Simulation summary

Formula & Symmetry & System & Functional & Remark & Substitution energy [eV] \\
\hline
Hf2Zr3C5 & C2/m & B substituting for C (next to 4 Hf and 2 Zr), 1 in 15 & DFT-PBEsol & - & 1.10 \\
RhAs3 & Im-3 & Ru substituting for Rh, 1 in 8 & rVV10 & - & 0.66 \\
orthorhombic In$_4$Ga$_3$P$_6$As & Imm2 & S$_{\mathrm{P}}$ (site 6 of 6), 1 out of 12 & r2SCAN+SOC & doubtful: it includes the strain energy of another functional's geometry & 0.44 \\
wolframite-type MgMoO$_4$ & P2/c & Ge$_{\mathrm{O}}$ (next to 1 Mg and 2 Mo), 1 out of 16 & vdW-DF-cx & doubtful: it includes the strain energy of another functional's geometry & 6.81 \\
cubic Ba$_3$SiO$_5$ & P$\bar{4}$3m & Al$_{\mathrm{Si}}$, 1 out of 4 & DFT-PBEsol & - & 2.50 \\
orthorhombic CaSn$_3$S$_4$ (calcium tin sulfide) & Cmmm & Br$_{\mathrm{S}}$ (next to 2 Ca and 4 Sn), 1 out of 16 & DFT (r2SCAN) & doubtful: the cells may differ in a second way, such as a distortion that only some of them made, so their differences needn't come from the stated change & 0.57 \\
tetragonal La$_2$BiO$_2$ (lanthanum bismuth oxide) & I4/mmm & Li$_{\mathrm{Bi}}$, 1 out of 5 & vdW-DF3-opt1 & doubtful: it includes the strain energy of another functional's geometry & 1.43 \\
tetragonal Cu$_2$CdGeTe$_4$ & I$\bar{4}$2m & In$_{\mathrm{Cd}}$, 1 out of 5 & PET-OMat-S (machine-learned potential) & - & 0.34 \\
monoclinic SO$_3$ & P2$_1$/c & H$_{\mathrm{O}}$ (site 1 of 3), 1 out of 24 & r2SCAN+D3(BJ) & - & 2.55 \\
cubic NbC & - & W$_{\mathrm{Nb}}$, 1 out of 16 & DFT (r2SCAN) & doubtful & 1.65 \\
Hg2Mo2O7 & P2/c & W substituting for Mo, 1 in 8 & PET-MAD-S 1.6 (machine-learned potential) & - & -0.91 \\
tetragonal Hf$_3$NbCN$_2$ & I4mm & W$_{\mathrm{Hf}}$ (4-fold site), 1 out of 15 & r2SCAN+SOC & doubtful: it includes the strain energy of another functional's geometry & 1.82 \\
Zr6RhBi2 & P-62m & Ge substituting for Bi, 1 in 6 & DFT-PBEsol & - & -0.75 \\
tetragonal Sc$_2$TiN$_3$ (scandium titanium nitride) & I4/mmm & P$_{\mathrm{N}}$ (next to 5 Sc and 1 Ti), 1 out of 15 & DFT (LDA) & doubtful: it includes the strain energy of another functional's geometry & 4.57 \\
BaIrP & P213 & B substituting for P, 1 in 8 & DFT-PBEsol & - & 2.79 \\
tetragonal Hf$_2$CrSi$_2$ (hafnium chromium silicide) & P4/mbm & W$_{\mathrm{Cr}}$, 1 out of 6 & WC & doubtful: it includes the strain energy of another functional's geometry & -0.37 \\
beta-Lu$_2$Si$_2$O$_7$ & - & H$_{\mathrm{O}}$ (site 3 of 3), 1 out of 28 & MS1 & doubtful: it includes the strain energy of another functional's geometry & 6.75 \\
tetragonal Hf$_2$IrNi$_3$Si$_4$ (hafnium iridium nickel silicide) & P$\bar{4}$m2 & Al$_{\mathrm{Ni}}$ (8-fold site), 1 out of 12 & hybrid DFT (HSE06) & - & 0.88 \\
D019 MoCo3 & P63/mmc & Nb substituting for Co, 1 in 18 & DFT (r2SCAN) & - & 0.84 \\
monoclinic intermetallic CoPt$_2$Ni & Cm & Au$_{\mathrm{Ni}}$ (site 3 of 3), 1 out of 12 & DFT-PBEsol & doubtful: it relaxed to a cell whose proportions differ from the given one's by over 8% & 0.68 \\
triclinic ordered AlAs$_{0.625}$Sb$_{0.375}$ & P1 & Te$_{\mathrm{Sb}}$ (site 3 of 3), 1 out of 6 & DFT (r2SCAN) & - & 0.54 \\
fcc Au & - & vanadium on a lattice site, 1 out of 27 & DFT (r2SCAN) & - & -0.10 \\
tetragonal HfTaV$_2$Ge$_2$ (hafnium tantalum vanadium germanide) & P4mm & Zr$_{\mathrm{Hf}}$, 1 out of 4 & r2SCAN+D3(BJ)-ATM & - & -0.14 \\
SnZnS$_2$ (tin zinc sulfide) & - & Cu$_{\mathrm{Zn}}$ in a sheet, 1 out of 8 & GAM & doubtful: it includes the strain energy of another functional's geometry & 1.39 \\